Computed values

ZrWB4 (space group P-6m2), lattice parameters set to NbWB4 values / optB86b-vdW / D(E) averaged from about 0.4 eV below to about 0.4 eV above E_F: 0.185 states/eV per atom
HfSiO4 (space group Cmmm) / DFT-LDA / computed E_gap: 1.72 eV [observed: HfSiO4 (amorphous): band gap = 6.0 eV]
calcite-type AlBO3, (0001) in-plane biaxial strain of +1.5% / GGA-PBEsol / total (electronic + ionic) dielectric constant: 8.9
Au (space group I4/mmm) / PET-OMat-S (machine-learned potential) (remark: doubtful: it relaxed to a cell whose proportions differ from the given one's by over 8%) / compression modulus: 138 GPa [observed: Au (Fm-3m): bulk modulus = 166 GPa (approximate)]
MnNi3F8 (space group P2/m), -0.8% biaxial strain in the (001) plane / GGA-PBEsol / highest spin magnetic moment among all atomic sites: 4.398 Bohr magnetons / strain energy: 0.654 meV per atom / average in-plane normal stress (+ tensile, − compressive): -0.904 GPa
ZrVN2 (space group P3m1), lattice parameters set to NbVN2 values / GGA-PBE / in-plane ρλ product: 15.82 10⁻¹⁶ Ω m² / ρλ product along [001]: 7.016 10⁻¹⁶ Ω m²
AlPS2Te2 (space group C2), (001) in-plane biaxial strain of -1.5% / PBE+D3(BJ) / a-axis lattice constant: 8.247 angstrom / c-axis lattice parameter: 6.000 angstrom / crystallographic density D_x: 3.720 g/cc / average nearest-neighbor distance: 2.250 angstrom / smallest first-neighbour distance of tellurium: 2.470 angstrom / longest Te bond length in the first coordination shell: 2.604 angstrom
CuHgCl4 (space group P-4m2) / PBE+D3(BJ) / enthalpy of formation: -0.54 eV/atom
TaMnCoAl (space group F-43m), -0.75% [110] uniaxial strain / GGA-PBE / crystallographic density D_x: 10.19 g/cc / average nearest-neighbor distance: 2.564 angstrom / smallest first-neighbour distance of cobalt: 2.564 angstrom / longest Co bond length in the first coordination shell: 2.582 angstrom / average transverse strain: 0.195 %
TiSiO4 (space group P4122) / PBE+U (remark: doubtful) / hole conductivity effective mass (directional harmonic mean): 1.510 m₀
Ta2AgCu3 (space group P3m1) / r²SCAN / computed E_gap: 0.00 eV
ZnPd5Br2, atomically thin sheet / GGA-PBEsol / D(E) averaged from about 0.2 eV below to about 0.2 eV above E_F: 0.817 states/eV per atom
Ge3Si3N8 (space group Pm), -2% uniaxial strain along [001] / GGA-PBEsol / electron effective mass: 0.36 m₀
GeSi5N8 (space group I-4), (001) in-plane biaxial strain of +1.6% / SevenNet-l3i5 (machine-learned potential) / cell volume per atom: 10.2 Å^3/atom
AgI (space group Fm-3m), (001) in-plane biaxial strain of +0.8% / PET-OMAD-S+D3(BJ) (machine-learned potential) / strain energy: 0.997 meV per atom / average in-plane normal stress (+ tensile, − compressive): 0.769 GPa
Li2CaSiO4 (space group I-42m) / GGA-PBE / hole conductivity effective mass (directional harmonic mean): 2.226 m₀
La2NiAlO6 (space group P4/mmm) / DFT-LDA / D(E) averaged from about 0.2 eV below to about 0.2 eV above E_F: 0.102 states/eV per atom / DOS spin polarization near E_F: 0.99 %
HfGe2SiO8 (space group C2/m) / r²SCAN / computed E_gap: 3.13 eV
WMo3S8 (space group Pmm2) / GFN1-xTB (tight binding) (remark: doubtful: it relaxed to a cell whose proportions differ from the given one's by over 8%) / cell volume per atom: 17.6 Å^3/atom
Na6CS (space group Pmmm) / PBE+D3 / computed E_gap: 0.00 eV
PbTiO4 (space group Cmmm), lattice parameters set to PbGeO4 values / DFT-LDA / average nearest-neighbor distance: 1.950 angstrom / average of the 6 shortest interatomic distances from the Ti site: 1.943 angstrom
La2ScCoO6 (space group P4/mmm), pressure: 3 GPa / GGA-PBEsol / cell volume per atom: 11.7 Å^3/atom
TlMnO2F2 (space group C2/c) / PBE+U / a-axis lattice constant: 11.62 angstrom / length of lattice vector b: 5.270 angstrom / c-axis lattice parameter: 5.972 angstrom / β angle of the conventional unit cell: 91.80 deg
TaWC (space group P3m1) / PET-OMAD-S (machine-learned potential) (remark: without LO-TO splitting) / top zone-centre optical mode: 669 cm-1
InPS2Te2 (space group C2), -1% biaxial strain in the (001) plane / PBE+D3(BJ) / computed E_gap: 0.27 eV
Sc2InAlO6 (space group R3) / r²SCAN (remark: without LO-TO splitting) / top zone-centre optical mode: 662 cm-1
AlBAs2 (space group I212121), -3% [001] uniaxial strain / r²SCAN / electron effective mass: 0.36 m₀
ZnGa2GeO6 (space group I4/m) / r2SCAN+rVV10 / hole conductivity effective mass (directional harmonic mean): 1.027 m₀
In3PSb2 (space group I4/mmm) / GGA-PBE / cell volume per atom: 26.6 Å^3/atom
TiSn2S4Se2 (space group P-3m1) / PBE+D3(BJ) / computed min. direct gap: 0.302 eV
La2OSe2 (space group Pnma) / GGA-PBEsol / enthalpy of formation: -2.60 eV/atom
AuZn2 (space group Fm-3m) / GGA-PBE / cell volume per atom: 19.0 Å^3/atom